hydroxylated (101) face of α-cristobalite SiO<sub>2</sub> with 4.9 OH nm⁻² present as single silanols, band of the bend of OH bonded to Hf and Si (one mode per cell) at the reacting site before the step O-HfBr3* + H2O → O-HfBr2(OH)* + HBr (earlier: HfBr4 binds at O-H and loses Br as HBr), supercell cross-section 1.6 nm² / r2SCAN+rVV10 (remark: such values missed their lab check in r2SCAN+rVV10) / wave number (harmonic) 1151 1/cm / harmonic frequency with H replaced by D 873 1/cm
gas-phase reaction LaCp2(iPr) → LaCp2 + iPr / a collision-limit estimate on PBE0-D3(BJ) (remark: not checked against measurements) / log10 of an upper bound on the high-pressure rate constant in s⁻¹ at 200 °C -3.4 / log10 of an upper bound on the high-pressure rate constant in s⁻¹ at 300 °C 0.8 / log10 of an upper bound on the high-pressure rate constant in s⁻¹ at 400 °C 3.8
low-density amorphous InGaZnO<sub>4</sub> (5.24 g/cm³), O atom (bonded to 1 In, 1 Ga and 1 Zn; 3.93 Å from the defect) at interstitial H (charge +1; as a hydroxyl; nearest metals Ga at 2.4 Å, Ga at 2.6 Å, In at 2.8 Å, In at 3.1 Å and Zn at 3.3 Å) / LAK on r2SCAN geometries (remark: such values missed their lab check; a learned potential made the glass; includes a lasting rearrangement of the glass) / ¹⁷O quadrupole coupling constant (C_Q) 5.28 MHz
product complex of the gas-phase protolysis Ir(acac)(CO)2 + HBr → IrBr(CO)2 + Hacac, singlet; Hacac: acetylacetone (enol), acac: acetylacetonate / ωB97M-V//ωB97X-D3(BJ) (remark: not checked against measurements) / ΔH(298 K) relative to separated reactants -58.7 kJ mol⁻¹
the first transition state in the aqueous cleavage of the Si-O bond of Si(OSiH3)(CH3)2-OSiH3 (a cluster model of a low-k organosilicate) by water (helped by NH3), 3 further explicit waters, etchant at 1 mol/L, associative path; at this point: Si-O forms and H transfer / ωB97M-V/SMD//B3LYP-D4 / Si–O(leaving group) Wiberg bond index 0.68 / IAO atomic charge at the Si centre 1.64 e / intrinsic atomic orbital (IAO) charge of the departing oxygen -1.00 e / Si-O WBO (bond being formed) 0.33
a 5-atom Nb cluster on Rh(111), unreacted with the surface / PBEsol (remark: the same calculation in r2SCAN+rVV10 missed its lab check) / total energy difference, heaped or upright configuration minus flat-lying configuration 1.04 eV
wurtzite GaN co-doped with Ca (16.7% of cation sites) and Zr (16.7% of cation sites), (0001) film, -2% biaxial strain, one Ga<sub>32</sub>Ca<sub>8</sub>Zr<sub>8</sub>N<sub>48</sub> SQS / r2SCAN+rVV10 / cell volume normalized per cation site 25.28 Å3 / c-to-a ratio 1.642 / mean wurtzite u value 0.3772 / (σ<sub>xx</sub> + σ<sub>yy</sub>)/2 with z along the plane normal, tensile positive -5.2 GPa
amorphous indium gallium oxide with an atomic In:Ga ratio of 1:1, O atom (bonded to 2 In and 2 Ga; 2.65 Å from the defect) at an O vacancy with one H 4.3 Å away (charge -1; as H on metal; the missing O was bonded to 1 In and 2 Ga; the metals nearest to the vacant site are Ga at 1.6 Å, Ga at 1.7 Å, In at 1.8 Å, Ga at 2.7 Å and Ga at 4.2 Å) / r2SCAN (remark: not checked against measurements; a learned potential made the glass; metals trap two of the electrons, and in HSE06 such forms are almost never as stable as charge +1; without the cell's charged background, about 0.2 eV higher per unit of positive charge; with the core hole its sign may differ) / O 1s binding energy shift in the initial-state approximation, relative to the O mean in the pristine film 0.72 eV / ΔE<sub>B</sub>(O 1s, initial state) with respect to the same site in the defect-free cell 0.04 eV
cluster of 6 Mn atoms on the clean W termination of WC(0001), lowest-energy geometry found, no chemical reaction with the support / PBEsol (remark: the same calculation in r2SCAN+rVV10 missed its lab check; a larger cell may hold a lower, longer shape) / −E<sub>form</sub> per atom of the adsorbed cluster, relative to isolated adatoms (positive = stable) 0.47 eV / E_(N−1) + E<sub>1</sub> − E<sub>N</sub> (adsorbed clusters and isolated adatom) 0.78 eV / E<sub>b</sub>/n relative to isolated gas-phase atoms (positive = bound) 3.96 eV / fragmentation energy into adsorbed clusters of 4 and 2 atoms 1.26 eV / fragmentation energy into adsorbed clusters of 3 and 3 atoms 0.79 eV
hydroxylated β-Ga2O3(010), with 5.8 terminal OH and 5.8 bridging OH per nm², surface Ga atom (bonded to 5 O, and to O of the adsorbate; 1.7 Å below the adsorbate-free surface's top heavy atom) beside reacted HCOOH (split into CHO2 (on Ga) and H (on O)), coverage 0.73 per nm² / HSE06 ΔSCF on r2SCAN+rVV10 geometries (remark: its lab check passed, but had no case like this; its calibration, in a metal, may not carry over; other products may be lower) / Ga 2p3/2 BE (vs. E<sub>vac</sub> of the adsorbate-free surface, one-point calibration to experiment) 1122.63 eV
zinc-blende InP [F-43m], Ga on P's site, charge 0, spin 1, about C3v symmetry, nucleus: Ga with 4 In at 2.54 to 2.69 Å, part of the defect and with the most spin / HSE06 (remark: the ground state is unsure; the isotropic part lacks core polarization) / principal value of A(⁶⁹Ga) closest to zero -45.7 MHz / ⁶⁹Ga A-tensor eigenvalue of intermediate magnitude -45.7 MHz / principal value of A(⁶⁹Ga) with the greatest magnitude -179 MHz
Nb_3 cluster on Si(100)-(2×1) with H on both dimer atoms, one apiece, energetically lowest form found, including reactive binding to the surface / r2SCAN+rVV10 (remark: this method missed its lab check; an atom lies within the surface; includes the cost of raising sunken adatoms to the surface; it reacts with the surface, and a lower structure may well be missing) / −E<sub>form</sub> per atom of the adsorbed cluster, relative to isolated adatoms (positive = stable) 1.21 eV
Ni<sub>3</sub>Si [Pm-3m, no. 221], vacancy-mediated migration of W, substituting for Ni, as a complex with a vacant Ni site / r2SCAN / q<sub>Bader</sub>(W) at the transition state 0.72 e / μ(W) at the transition state 0 μB / relaxation volume ΔV<sub>rel</sub> at the transition state 6.2 Å3 / nearest tungsten-nickel distance at the transition state 2.42 angstrom / nearest tungsten-silicon distance at the transition state 2.62 angstrom
Al(CH3CH(CH2)CH3)I2 adsorbed on Al/Cu-terminated θ-CuAl2(101) / optB88-vdW//rev-vdW-DF2 (remark: the same calculation in rev-vdW-DF2 missed its lab check on binding energies; some starts fell apart, so it may be short-lived) / free energy of adsorption with harmonic vibrational contributions at 200 °C and 10 Pa -0.58 eV / free energy of adsorption with harmonic vibrational contributions at 300 °C and 10 Pa -0.30 eV / free energy of adsorption with harmonic vibrational contributions at 400 °C and 10 Pa -0.02 eV
O at the bcc W Σ19(116)[1-10] STGB, interstitial occupancy, solute areal density of 1.62×10¹⁴ cm⁻² / LAK + Landauer transport (remark: the same calculation in r2SCAN missed its lab check on pure metals' clean boundaries; the functionals differ widely on the added resistance; may not be converged) / additional specific resistance due to the solute -0.070 fΩ m² / areal resistance 1.50 fΩ m² / average probability of electron reflection 53.7 % / Landauer conductance per unit area 0.3581 ×10¹⁵ S/m²
a-Al<sub>2</sub>O<sub>3</sub> on a-InGaZn<sub>4</sub>O<sub>7</sub>, Al atom (bonded to 5 O at 1.80 to 1.92 Å; 2.3 Å from the defect's centre; 2.1 Å into the amorphous Al2O3 from the interface) at an O vacancy with added F (charge +1; 2.1 Å into the amorphous Al2O3 from the interface) in a stack / HSE06 ΔSCF (remark: atoms' shifts narrowly missed their lab check; one small model of the interface; the frozen core made Al's shifts 12% off in test molecules) / E<sub>B</sub>(Al 2p, with defect) − E<sub>B</sub>(Al 2p, same atom without defect) 0.59 eV
zinc-blende CdTe, point defect F<sub>Te</sub>, charge -1, C2v symmetry, local vibrational mode: the 2nd highest of 2 / RPBE at r2SCAN's lattice (remark: may lie within the host's longitudinal optical band) / harmonic wavenumber for a supercell of 64 lattice sites with single-k-point sampling 159 1/cm
O<sub>2</sub> interstitial in amorphous In-Zn oxide with a cation ratio of In:Zn = 1:1, at a site beside a void where it rests at charge 0 as a triplet O2 molecule, with O bonded to In at 2.58 Å, and O bonded to Zn at 2.19 Å, Fermi level at the conduction band minimum, against O2 gas / r2SCAN (remark: a learned potential made the glass; not checked against measurements, and a related check on crystals missed; without dispersion; one site in one model; includes a lasting rearrangement of the glass) / defect formation energy, q = -1 0.85 eV
polar orthorhombic (Pca21) HfO2 with Y on 12.5% of the cation sites and compensating vacancies on 3.12% of the O sites, (001) film at +2% biaxial strain, one quasi-random Hf28Y4O62 cell, single domain, axis 1 the long one and 3 along the polarization as counted from fluorite / LDA (remark: not checked against measurements) / elastic stiffness constant C<sub>11</sub> 309 GPa / elastic stiffness constant C<sub>22</sub> 361 GPa / elastic stiffness constant C<sub>33</sub> 354 GPa / elastic stiffness constant C<sub>23</sub> 119 GPa / elastic stiffness constant C<sub>13</sub> 108 GPa / elastic stiffness constant C<sub>12</sub> 109 GPa
β-Ga<sub>2</sub>O<sub>3</sub>(100) slab in vacuum (6 cation layers, bulk space group C2/m), indices on the 12.2×3.0×5.8 Å cell, (2×1) cell, no passivation, 1 substitutional Al on Ga per 35 Å² supercell, dopants at mid-slab / LDA on r2SCAN+rVV10 geometries (remark: not checked against measurements) / solution energy (taking up corundum and giving off β-Ga2O3) 0.116 eV per Al / absolute change on doping in the vacuum-level difference between the two faces 0.10 eV
zinc-blende AlP, point defect I<sub>P</sub> / DD-RSH-CAM (remark: a charge may not be stable) / ZPL (h⁺ capture at q = +1) 1.99 eV / Franck–Condon relaxation energy on hole trapping by the +1 charge state 0.30 eV / average phonon energy for hole capture in charge state +1 32 meV / lower limit of the Huang-Rhys parameter for hole capture at q = +1 9.4 / classical barrier for nonradiative hole capture in charge state +1 2.40 eV / photoluminescence peak energy for radiative recombination of a valence-band hole with the defect in charge state +1 1.69 eV
pristine AlN (10-10) facet, Cl atom (bonded to Al of the surface) of reacted Cl2 (split into Cl (on Al) and Cl (on N)), areal coverage of 1.08 per square nanometer / r2SCAN ΔSCF on r2SCAN+rVV10 geometries (remark: not checked against measurements; other products may be lower) / BE(Cl 2p3/2) − BE(Cl 2p3/2, Cl bonded to Cl in Cl<sub>2</sub> gas) -4.43 eV / initial-state component of the Cl 2p3/2 binding-energy shift with respect to Cl bonded to one other Cl in the free Cl<sub>2</sub> molecule -2.79 eV / screening contribution to the Cl 2p3/2 binding energy shift vs. Cl bonded to Cl in gaseous Cl<sub>2</sub> -1.64 eV
beta-Si3N4 [P63/m], Al on Si's site next to Mg on Si's site, charge 0, spin 1/2, about C1 symmetry, nucleus: Al with 4 N at 1.79 to 1.96 Å, part of the defect, 4.65 Å from the atom with the most spin / PBEsol on HSE06 geometries (remark: the isotropic part lacks core polarization) / ²⁷Al isotropic hyperfine coupling constant -1.54 MHz / ²⁷Al anisotropic hyperfine constant b (A∥ = a + 2b) 0.10 MHz
wurtzite GaN, point defect Mn<sub>Ga</sub>, charge +1, spin 3/2, about Cs symmetry, nucleus: N with 1 Mn at 1.88 Å and 3 Ga at 2.00 to 2.01 Å, 1.88 Å from the atom with the most spin / r2SCAN on HSE06 geometries / ¹⁴N nuclear quadrupole coupling constant 1.12 MHz / Voronoi atomic spin population ρ -0.042 electrons
amorphous indium gallium oxide with an atomic In:Ga ratio of 3:1, O atom (bonded to 4 In; 3.26 Å from the defect) at an O vacancy (charge 0; the missing O was bonded to 4 In; nearest metals In at 1.5 Å, In at 2.2 Å, In at 2.2 Å, In at 2.5 Å and In at 3.7 Å) / LAK on r2SCAN geometries (remark: such values missed their lab check; a learned potential made the glass; the sign means little, as η is near 1) / ¹⁷O quadrupole coupling constant (C_Q) -1.67 MHz
TiN(001)/a-ZrO<sub>2</sub>/TiN(001) MIM structure with 5.2 added oxygen atoms per nm², N atom (bonded to 6 Ti at 2.07 to 2.15 Å; 3.0 Å from the defect's centre; 2.2 Å into the electrode from the electrode's other outer plane) at O on N's site (4.3 Å into the electrode from the electrode's outer plane) in a stack / LAK ΔSCF on r2SCAN geometries (remark: atoms' shifts narrowly missed their lab check; one small model of the interface) / E<sub>B</sub>(N 1s, with defect) − E<sub>B</sub>(N 1s, same atom without defect) 0.14 eV
gaseous CoCp(CO)(py), name: carbonyl(cyclopentadienyl)(pyridine)cobalt / ωB97M-V//ωB97X-D3(BJ) (remark: a ground state's spin is unsure) / Co 3d weight in the hole orbital created by vertical ionization 47 % / C 2p weight in the hole orbital created by vertical ionization 38 % / C 2s weight in the hole orbital created by vertical ionization 4 % / N 2p weight in the hole orbital created by vertical ionization 4 % / root-mean-square radius of the orbital emptied on vertical ionisation 1.8 angstrom
m-ZrO<sub>2</sub>, nearest-neighbor Hf<sub>Zr</sub>–O<sub>i</sub> pair, charge -1, spin 1/2, about C1 symmetry, nucleus: Hf with 7 O at 2.05 to 2.26 Å, part of the defect, 3.23 Å from the atom with the most spin / HSE06 (remark: this charge is never the stable one; the isotropic part lacks core polarization) / isotropic component of the ¹⁷⁷Hf hyperfine tensor -10.5 MHz / ¹⁷⁷Hf dipolar HFC A<sub>dip</sub> (A∥ = A<sub>iso</sub> + 2A_dip) -0.38 MHz
HfO<sub>2</sub>, tetragonal, S.G. P42/nmc, cation sites 6.25% Mg and 12.5% Ta, σ = 0, single SQS configuration, Hf<sub>26</sub>Ta<sub>4</sub>Mg<sub>2</sub>O<sub>64</sub> / LDA (remark: the same calculation in r2SCAN+rVV10 missed its lab check; the tetragonal cell is distorted, and is tetragonal only on average) / energy relative to the polar orthorhombic Pca2_1 phase 48.5 meV per formula unit
a bilayer of GaSe-type Ga2SeTe (Se-Ga-Ga-Te from the bottom) on ZrSe2 in AbC CbbC stacking, sites lettered from the bottom, anions in capitals, strained to a common lattice / rev-vdW-DF2 (remark: not checked against measurements; rough, as the gap is nearly or fully closed; sensitive to the choice of valence shells) / energy relative to AbC AccA stacking 77.54 meV per unit cell / distance from the top atomic plane of the lower layer to the bottom atomic plane of the upper layer 3.714 angstrom
Al substituting for Hf at the 180° domain wall on (010) in ferroelectric orthorhombic (Pca2_1) HfO<sub>2</sub>, tetragonal pattern preserved, polar layers aligned, ε = -2% biaxial ⊥ polar axis, q = -1, site (0, 0, 0) in the non-polar parent cell, 52 Å² of wall per defect / PBEsol on r2SCAN+rVV10 geometries (remark: not checked against measurements; uncorrected for its images' field, which can attract the wall) / absolute energy difference between the two domains 0.000 eV
aqueous cleavage of the Si-Br bond of Si(SiH3)3-Br (a cluster model of silicon after a halogen's etch) by HO2⁻ (keeping its O-O bond), 3 additional explicit water molecules, 1 M etchant, associative mechanism / ωB97M-V/SMD//B3LYP-D4 (remark: this method missed its lab check; no saddle was found, so a constrained structure stands in for it) / ΔE<sub>elec</sub> of TS1 (Si-O formation) vs. separated reactants -29.5 kJ mol⁻¹ / electronic energy of TS2 (Si-Br bond cleavage) relative to the separated reactants -131.7 kJ mol⁻¹